Calculated properties

Calculations on an O vacancy holding one H in amorphous Sn-Zn oxide (Sn:Zn = 1:1) with DD-PBE0 (remark: a learned potential made the glass; not checked against measurements; leaves out levels buried in the valence band; some of its traps are shallow in r2SCAN, and may ionise in a larger cell) yield a standard deviation among sites of the filled Kohn-Sham defect level, charge state -1 of 0.48 eV.
Calculations on H interstitial in amorphous Sn-Zn-O (Sn:Zn = 1:2) with HSE06 (relaxed in HSE06) (remark: a learned potential made the glass; not checked against measurements; leaves out levels buried in the valence band; some of its traps are shallow in r2SCAN, and may ionise in a larger cell) yield a σ across sites of the filled Kohn–Sham defect level (charge -1), hydroxyl with a trapped electron pair of 0.32 eV.
With HISS, we obtain for interstitial H in amorphous In2O3 (in cells of 150 atoms) (remark: a learned potential made the glass; not checked against measurements; leaves out levels buried in the valence band; some of its traps are shallow in r2SCAN, and may ionise in a larger cell) a σ across sites of the filled Kohn–Sham defect level (charge -1), hydroxyl with a trapped electron pair of 0.36 eV.
With HISS, we obtain for V_O defect in amorphous In-W-Zn oxide, In/W/Zn = 3/1/2 (remark: a learned potential made the glass; leaves out levels buried in the valence band; some of its traps are shallow in r2SCAN, and may ionise in a larger cell) a standard deviation among sites of the filled Kohn-Sham defect level, charge state 0 of 0.60 eV.